Task: estimate the PBE result for Ge2Hf3SiN8 (Pm) (remark: doubtful: it includes the strain energy of another functional's geometry).
Answer: alloy formation enthalpy from the Pm parent compounds GeSi₂N₄ and GeHf₂N₄ 33.20 meV/atom